Simulation summary

Q: What does r2SCAN+rVV10 with HSE06 band edges give for 1L-ZrS$_{2}$ supported on IrTe$_{2}$ (remark: this method failed a lab check: a barrier's change between two contacts, against spectra)?
A: The n-SBH is 0.298 eV and the p-SBH is 1.688 eV.

Task: estimate the r2SCAN+rVV10 with HSE06 band edges result for the interface between Ir (001) and rhombohedral oxyfluoride-structured YOF (0001).
Answer: n-SBH 4.13 eV

Q: What does r2SCAN+rVV10 with HSE06 band edges give for CuPd(110) on YVO4(110) (zircon structure)?
A: The n-SBH is 0.48 eV.

Q: What does r2SCAN with hybrid band edges give for amorphous Ga0.6Al0.4O1.5 on InP (remark: a learned potential made the glass; this method failed its lab check)?
A: The ΔE$_{c}$ (Ga$_{0.6}$Al$_{0.4}$O$_{1.5}$ relative to InP) is 1.161 eV and the ΔE$_{v}$ (InP relative to Ga$_{0.6}$Al$_{0.4}$O$_{1.5}$) is 2.893 eV.

Q: What does r2SCAN+rVV10 with HSE06 band edges give for TiRu (110) [Pm-3m] on SrBiO$_{3}$ (10-1) [P2$_{1}$/c] (remark: this method failed a lab check: a barrier's change between two metals on one substrate)?
A: The n-SBH is -0.25 eV and the p-SBH is 1.34 eV.

Q: What does r2SCAN+rVV10 with HSE06 band edges give for NiAl (110) [Pm-3m] on Y$_{3}$Al$_{5}$O$_{12}$ (110) [Ia-3d] (remark: this method failed a lab check: a barrier's change between two metals on one substrate)?
A: The n-SBH is 2.38 eV and the p-SBH is 3.87 eV.

Q: What does r2SCAN+rVV10 with HSE06 band edges give for Ni$_{3}$S$_{2}$ (10-11) [R32] on Si$_{3}$Ge (110) [P-4m2] [diamond structure (100)] (remark: this method failed a lab check: a barrier's change between two metals on one substrate)?
A: The n-SBH is 0.71 eV and the p-SBH is 0.12 eV.

Q: What does r2SCAN with HSE06 band edges give for VSi$_{2}$ in contact with Si (110), with segregated Al (remark: this method failed its lab check)?
A: The n-SBH is 0.60 eV and the p-SBH is 0.52 eV.

Q: What does r2SCAN+rVV10 with HSE06 band edges give for Pnma Ni2Ge(001) on R3m GeTe(11-20) (remark: this method failed a lab check: a barrier's change between two metals on one substrate)?
A: The n-SBH is 0.75 eV.

Task: estimate the r2SCAN with HSE06 band edges result for Yb in contact with AlN (0001) (remark: this method failed its lab check).
Answer: n-SBH 2.37 eV and p-SBH 3.24 eV

Task: estimate the r2SCAN+rVV10 with HSE06 band edges result for 1L-SnSe$_{2}$ supported on Cu (111) (remark: this method failed a lab check: a barrier's change between two contacts, against spectra).
Answer: n-SBH 0.035 eV and p-SBH 1.40 eV

Task: estimate the r2SCAN+rVV10 with HSE06 band edges result for NbAs$_{2}$ (20-1) [C2/m] on CuAlSe$_{2}$ (101) [I-42d] (remark: this method failed a lab check: a barrier's change between two metals on one substrate).
Answer: n-SBH 1.28 eV and p-SBH 1.03 eV